Computed values

We ran r2SCAN meta-GGA on the 13 non-hydroxyl O atoms (those within 4 Å of the defect) at interstitial H (charge -1; as a hydroxyl; nearest metals In at 2.6 Å, In at 2.7 Å, Ga at 2.7 Å, In at 2.8 Å and In at 3.0 Å) in amorphous In-Ga-Zn oxide (In:Ga:Zn = 2:1:2) (remark: not checked against measurements; a learned potential made the glass; it may ionize in a larger cell; metals trap two of the electrons, and in HSE06 such forms are almost never as stable as charge +1; includes a lasting rearrangement of the glass; without the cell's charged background, about 0.2 eV higher per unit of positive charge) and found that its mean initial-state O 1s core-level shift (CLS) in binding energy vs. the same atoms without the defect is 0.15 eV.
When the 11 non-hydroxyl O atoms (those within 4 Å of the defect) at interstitial H (charge +1; as a hydroxyl; nearest metals Zn at 2.5 Å, Zn at 2.5 Å, Zn at 2.6 Å, In at 2.7 Å and In at 3.2 Å) in amorphous In-Ga-Zn-O (In:Ga:Zn = 2:1:3) is calculated with r2SCAN meta-GGA (remark: not checked against measurements; a learned potential made the glass; includes a lasting rearrangement of the glass; without the cell's charged background, about 0.2 eV higher per unit of positive charge), the mean initial-state O 1s core-level shift (CLS) in binding energy vs. the same atoms without the defect is 0.12 eV.
We ran r2SCAN meta-GGA on the 14 O atoms (those within 4 Å of the defect) at an O vacancy holding one H (charge +1; as H on metal; the missing O was bonded to 1 Ga and 3 Zn; nearest metals Ga at 1.7 Å, Zn at 2.0 Å, Zn at 2.1 Å, Zn at 2.6 Å and Zn at 3.4 Å) in amorphous In-Ga-Zn-O (In:Ga:Zn = 1:3:6) (remark: not checked against measurements; a learned potential made the glass; without the cell's charged background, about 0.2 eV higher per unit of positive charge) and found that its mean initial-state O 1s core-level shift (CLS) in binding energy vs. the same atoms without the defect is 0.08 eV.
When the 11 non-hydroxyl O atoms (those within 4 Å of the defect) at interstitial H (charge +1; as a hydroxyl; nearest metals In at 2.4 Å, In at 2.7 Å, In at 2.7 Å, In at 2.8 Å and In at 2.8 Å) in am-In2O3 is calculated with r2SCAN meta-GGA (remark: not checked against measurements; a learned potential made the glass; without the cell's charged background, about 0.2 eV higher per unit of positive charge), the mean initial-state O 1s core-level shift (CLS) in binding energy vs. the same atoms without the defect is 0.10 eV.
When the model's 48 O atoms bonded to three Al in the amorphous Al2O3 in a stack of Al2O3 on In3GaZn2O8 (both amorphous) is calculated with PBEsol on HSE06 geometries (remark: atoms' shifts narrowly missed their lab check; one small model of the interface), the avg. initial-state O 1s CLS vs. mean BE in the a-Al2O3 interior is 0.04 eV, the initial-state O 1s XPS shift (minimum, referenced to the average peak position inside the amorphous Al2O3 film) is -1.05 eV and the highest initial-state O 1s CLS from the average line in the interior of the amorphous Al2O3 is 0.78 eV.
When the 13 O atoms (those within 4 Å of the defect) at an O vacancy holding one H (charge -1; as H on metal; the missing O was bonded to 3 In and 1 Zn; nearest metals Zn at 2.1 Å, In at 2.3 Å, In at 2.5 Å, In at 2.5 Å and In at 2.8 Å) in a-InGaZnO4 at a low density of 5.53 g/cm³ is calculated with r2SCAN meta-GGA (remark: not checked against measurements; a learned potential made the glass; it may ionize in a larger cell; metals trap two of the electrons, and in HSE06 such forms are almost never as stable as charge +1; without the cell's charged background, about 0.2 eV higher per unit of positive charge), the mean initial-state O 1s core-level shift (CLS) in binding energy vs. the same atoms without the defect is -0.19 eV.
We ran r2SCAN meta-GGA on the 15 non-hydroxyl O atoms (those within 4 Å of the defect) at interstitial H (charge +1; as a hydroxyl; nearest metals Ga at 2.4 Å, Ga at 2.4 Å, In at 2.8 Å, In at 2.9 Å and Ga at 3.0 Å) in amorphous In-Ga oxide (In:Ga = 1:1) (remark: not checked against measurements; a learned potential made the glass; includes a lasting rearrangement of the glass; without the cell's charged background, about 0.2 eV higher per unit of positive charge) and found that its mean initial-state O 1s core-level shift (CLS) in binding energy vs. the same atoms without the defect is 0.19 eV.
When the 12 non-hydroxyl O atoms (those within 4 Å of the defect) at interstitial H (charge +1; as a hydroxyl; nearest metals Ga at 2.5 Å, In at 2.6 Å, In at 2.8 Å, In at 2.8 Å and In at 3.1 Å) in amorphous In-Ga-Zn-O (In:Ga:Zn = 2:3:1) is calculated with r2SCAN meta-GGA (remark: not checked against measurements; a learned potential made the glass; without the cell's charged background, about 0.2 eV higher per unit of positive charge), the mean initial-state O 1s core-level shift (CLS) in binding energy vs. the same atoms without the defect is 0.03 eV.
We ran PBEsol on HSE06 geometries on the model's 4 O atoms bonded to two Hf and one Zn in the amorphous HfO2 in a stack of HfO2 on InGaZnO4 (both amorphous) (remark: atoms' shifts narrowly missed their lab check; one small model of the interface) and found that its avg. initial-state O 1s CLS vs. mean BE in the a-HfO2 interior is 0.10 eV, its initial-state O 1s XPS shift (minimum, referenced to the average peak position inside the amorphous HfO2 film) is -0.13 eV and its highest initial-state O 1s CLS from the average line in the interior of the amorphous HfO2 is 0.38 eV.
We ran r2SCAN meta-GGA on the 11 O atoms (those within 4 Å of the defect) at an O vacancy (charge +2; the missing O was bonded to 1 In and 3 Zn; nearest metals Zn at 1.8 Å, Zn at 2.0 Å, Zn at 2.2 Å, In at 2.4 Å and Ga at 3.5 Å) in amorphous In-Ga-Zn oxide (In:Ga:Zn = 1:1:4) (remark: not checked against measurements; a learned potential made the glass; without the cell's charged background, about 0.2 eV higher per unit of positive charge) and found that its mean initial-state O 1s core-level shift (CLS) in binding energy vs. the same atoms without the defect is 0.11 eV.
We ran r2SCAN meta-GGA on the 14 non-hydroxyl O atoms (those within 4 Å of the defect) at interstitial H (charge -1; as a hydroxyl; nearest metals Ga at 2.5 Å, In at 2.7 Å, Ga at 2.8 Å, Ga at 3.0 Å and In at 3.1 Å) in amorphous In-Ga mixed oxide with a molar In-to-Ga ratio of 1:2 (remark: not checked against measurements; a learned potential made the glass; metals trap two of the electrons, and in HSE06 such forms are almost never as stable as charge +1; without the cell's charged background, about 0.2 eV higher per unit of positive charge) and found that its mean initial-state O 1s core-level shift (CLS) in binding energy vs. the same atoms without the defect is -0.09 eV.
We ran r2SCAN meta-GGA on the 13 O atoms (those within 4 Å of the defect) at an O vacancy holding one H (charge -1; as H on metal; the missing O was bonded to 3 In and 1 Zn; nearest metals In at 2.0 Å, Zn at 2.2 Å, In at 2.3 Å, In at 2.3 Å and Ga at 3.0 Å) in amorphous In-Ga-Zn-O (In:Ga:Zn = 3:1:1) (remark: not checked against measurements; a learned potential made the glass; it may ionize in a larger cell; metals trap two of the electrons, and in HSE06 such forms are almost never as stable as charge +1; includes a lasting rearrangement of the glass; without the cell's charged background, about 0.2 eV higher per unit of positive charge) and found that its mean initial-state O 1s core-level shift (CLS) in binding energy vs. the same atoms without the defect is 0.04 eV.